Simulation summary

BaZnAl$_3$ in I4mm, no. 107 was studied in PBEsol, where its density of electronic states g(E) within roughly 0.2 eV on either side of the Fermi level equals 0.340 states/eV per atom, its Voigt–Reuss–Hill shear modulus equals 41.24 GPa, its E$_{VRH}$ equals 99.74 GPa, its C$_{11}$ equals 104.3 GPa, its C$_{12}$ equals 20.54 GPa and its C$_{13}$ equals 43.77 GPa.
BaRuFeSe$_6$ in P312, no. 149 was studied in r²SCAN (remark: doubtful: it relaxed to a cell whose proportions differ from the given one's by over 8%), where its density of electronic states g(E) within roughly 0.2 eV on either side of the Fermi level equals 0.432 states/eV per atom, its electron spin polarization in an energy window around E$_F$ equals 23.60 %, its C$_{11}$ equals 60.56 GPa, its C$_{12}$ equals 45.40 GPa, its C$_{13}$ equals 27.54 GPa and its C$_{33}$ equals 46.28 GPa.
NbW2Au3 in P4/mmm (on the lattice of NbW2Ir3) was studied in WC, where its density of electronic states g(E) within roughly 0.2 eV on either side of the Fermi level equals 0.936 states/eV per atom.
In$_5$N$_2$P$_2$As in R3m, no. 160 (+0.8% biaxial strain in the (0001) plane) was studied in r2SCAN+SOC, where its density of electronic states g(E) within roughly 0.2 eV on either side of the Fermi level equals 0.069 states/eV per atom.
Within r2SCAN+D4, Sr$_2$CuZnO$_4$ in P4/mmm, no. 123 (+1% biaxial strain in the (001) plane) is found to have a density of electronic states g(E) within roughly 0.2 eV on either side of the Fermi level of 0.088 states/eV per atom, an E$_{strain}$ of 2.099 meV per atom and an average in-plane stress (tensile positive) of 2.099 GPa.
Within vdW-DF-cx, Mn2RhB2 in Cmmm is found to have a density of electronic states g(E) within roughly 0.2 eV on either side of the Fermi level of 0.683 states/eV per atom, an electron spin polarization in an energy window around E$_F$ of -11.89 % and a largest local spin magnetic moment μ$_{spin}$ of 2.446 μB.
Within PBEsol, Ta$_4$MnCo in I422, no. 97 is found to have a density of electronic states g(E) within roughly 0.2 eV on either side of the Fermi level of 1.083 states/eV per atom, a Voigt–Reuss–Hill shear modulus of 62.81 GPa, an E$_{VRH}$ of 172.9 GPa, a C$_{11}$ of 318.0 GPa, a C$_{12}$ of 208.3 GPa and a C$_{13}$ of 178.6 GPa.
Pt$_3$TeS$_2$Se$_3$ in Cm, no. 8 (-2% uniaxial strain along [010]) was studied in LDA, where its density of electronic states g(E) within roughly 0.2 eV on either side of the Fermi level equals 0.152 states/eV per atom.